Calculated properties

crystal; space group; theory; mean plasma energy ħω_p [eV]
tetragonal GdMnSi; #129; r2SCAN+rVV10, from the Fermi surface; 1.51
cubic perovskite SrNbO₃; #221; r2SCAN, from the Fermi surface; 4.83
NdW6Te8; R-3; r2SCAN+rVV10, from the Fermi surface; 1.36
rhombohedral Hf₂Te₃; #148; r2SCAN+rVV10, from the Fermi surface; 2.70
ScCuSi; P-62m; r2SCAN, from the Fermi surface; 2.15
wilkmanite (Ni3Se4); C2/m; r2SCAN, from the Fermi surface; 3.32
rhombohedral Sr₂IrGa; #160; r2SCAN, from the Fermi surface; 3.34
orthorhombic HgSnSe; #67; r2SCAN+rVV10, from the Fermi surface; 3.35
hexagonal YMg₃Ga₂; #191; r2SCAN, from the Fermi surface; 5.13
cubic Pd₃Pb₂S₂; #199; r2SCAN+rVV10, from the Fermi surface; 1.85
RhBi2; P-1; r2SCAN+D4, from the Fermi surface; 1.86
orthorhombic La₄Pt₂Bi; #63; r2SCAN+rVV10, from the Fermi surface; 2.13